Within HISS + one-dimensional multiphonon theory with HSE06 coupling, the lithium-hydrogen pair (Li_Zn–H_i) in IGZO (InGaZnO4) (#10) (ordered-cation model, N↑ − N↓ equivalent to 1 μB at q = +1 and 0 μB at q = 0) (remark: from an extrapolated curve; such values missed their lab check badly, and real capture can be far faster) is found to have a direct nonradiative multiphonon hole capture cross section at T = 300 K, initial charge state 0 of 1.5e-15 cm². Osmium replacing silicon in 4H-silicon carbide (Si site with quasi-cubic stacking, spin magnetic moments of 1 μB in the +1 charge state and 0 μB in the 0 charge state, with the 0 state in a metastable atomic configuration) was studied in r²SCAN + one-dimensional multiphonon theory with HSE06 coupling (remark: from an extrapolated curve; other routes probably dominate; such values missed their lab check badly, and real capture can be far faster), where its direct nonradiative multiphonon hole capture cross section at T = 300 K, initial charge state 0 equals 9.8e-19 cm². Rhodium replacing hafnium in monoclinic hafnium oxide (M_tot = 0 μ_B at q = -1, M_tot = 1 μ_B at q = -2) was studied in HSE06 + one-dimensional multiphonon theory (remark: the carrier changes its orbital on the way; from an extrapolated curve; such values missed their lab check badly, and real capture can be far faster), where its direct multiphonon electron capture cross-section at 300 K, charge state -1 equals 2.9e-17 cm², its direct multiphonon electron capture cross-section at 150 K, charge state -1 equals 7.6e-18 cm², its direct multiphonon electron capture cross-section at 450 K, charge state -1 equals 5e-17 cm², its C_n (300 K, direct multiphonon capture, defect charge q = -1 before capture) equals 2.7e-10 cm³/s and its apparent activation energy for thermally activated electron capture, from σ_n(T) near 300 K, capture at charge -1 equals 0.04 eV. Osmium replacing gallium in gallium nitride (GaN) (M_tot = 1 μ_B at q = +2, M_tot = 0 μ_B at q = +1) was studied in r²SCAN + one-dimensional multiphonon theory with HSE06 coupling (remark: other routes probably dominate; such values missed their lab check badly, and real capture can be far faster), where its direct multiphonon electron capture cross-section at 300 K, charge state +2 equals 1.5e-23 cm². Within HSE06 + one-dimensional multiphonon theory, a substitutional rhodium impurity in silicon (Si) (M_tot = 0 μ_B at q = +1, M_tot = 1 μ_B at q = 0) (remark: from an extrapolated curve; other routes probably dominate; such values missed their lab check badly, and real capture can be far faster) is found to have a direct multiphonon electron capture cross-section at 300 K, charge state +1 of 1.4e-17 cm², a direct multiphonon electron capture cross-section at 150 K, charge state +1 of 2.7e-19 cm², a direct multiphonon electron capture cross-section at 450 K, charge state +1 of 9.5e-17 cm², a C_n (300 K, direct multiphonon capture, defect charge q = +1 before capture) of 2.9e-10 cm³/s and an apparent activation energy for thermally activated electron capture, from σ_n(T) near 300 K, capture at charge +1 of 0.14 eV. Within HISS + one-dimensional multiphonon theory with HSE06 coupling, C on Si's site next to interstitial H in β-Si3N4 (P63/m) (net spin 1 μB at charge -2 and 0 μB at charge -3, in a metastable form at charge -3) (remark: it has rearranged away from the named sites; one charge is never the lowest (negative U); from an extrapolated curve; other routes probably dominate; depends on where the coupling is taken; such values missed their lab check badly, and real capture can be far faster) is found to have a direct nonradiative multiphonon hole capture cross section at T = 300 K, initial charge state -3 of 5.8e-22 cm².